Simulation summary

* near-interface indium vacancy in the Al2O3/As-terminated In0.5Ga0.5As(001) stack, 5.4 Å deep in In0.5Ga0.5As at the lower interface 2, As-terminated In0.5Ga0.5As(001)/Al2O3, 4 As neighbours: HSE06 (remark: one site in one model; one charge is only metastable; the defect moves or rebonds away from this site; this method missed its lab check; includes rebonding) Franck–Condon (vertical) charge transition level, +2 → +1, above the In0.5Ga0.5As valence band edge 0.40 eV, Franck-Condon relaxation energy in charge state +1 after the vertical transition from +2 0.44 eV, ΔQ = (Σ m_i ΔR_i²)^½ between charge states +2 and +1 13.4 amu^½ Å
* near-interface V_In in a pseudomorphic In0.5Ga0.5As/InP(001) heterostructure, 3.7 Å from interface 1 on the InP side, site with 4 P neighbors: HSE06 (remark: one site in one model; a metastable level; the defect moves or rebonds away from this site; not converged with the cell's size; this method missed its lab check; includes rebonding) Franck–Condon (vertical) charge transition level, -2 → -1, above the In0.5Ga0.5As valence band edge -0.02 eV, Franck-Condon relaxation energy in charge state -1 after the vertical transition from -2 0.49 eV, ΔQ = (Σ m_i ΔR_i²)^½ between charge states -1 and -2 24.3 amu^½ Å
* near-interface V_As in a pseudomorphic In0.5Al0.5As/In0.5Ga0.5As(001) heterostructure, distance into In0.5Al0.5As from interface 2: 8.1 Å, first coordination shell of 2 Al and 2 In: HSE06 (remark: one site in one model; one charge is only metastable; this method missed its lab check) Franck–Condon (vertical) charge transition level, +1 → 0, above the In0.5Ga0.5As valence band edge 1.25 eV, Franck-Condon relaxation energy in charge state 0 after the vertical transition from +1 0.41 eV, Franck–Condon (vertical) charge transition level, 0 → +1, above the In0.5Ga0.5As valence band edge 0.41 eV, Franck-Condon relaxation energy in charge state +1 after the vertical transition from 0 0.43 eV, ΔQ = (Σ m_i ΔR_i²)^½ between charge states +1 and 0 6.6 amu^½ Å